oxygen vacancy in amorphous indium–gallium–zinc oxide (In:Ga:Zn atomic ratio 4:2:3), E_F at the CBM, referenced to ½O2 / HSE06 (relaxed in HSE06) (remark: a learned potential made the glass; not checked against measurements) / formation energy spread (1σ) over sites at charge +2 0.74 eV